Computed values

| crystal | symmetry | theory | lowest optical phonon at the zone centre (negative if imaginary) [cm⁻¹] |
|---|---|---|---|
| SrCd2Sb2 | P-3m1 | SevenNet-0 (machine-learned potential) | 34.78 |
| CuBiTe2 | P3m1 | PET-OMat-S (machine-learned potential) | 12.87 |
| Si5C3 | P-43m | DFT (PBE) | 245.4 |
| Ag6CSe | P-6m2 | PET-OMAD-S (machine-learned potential) | -220.1 |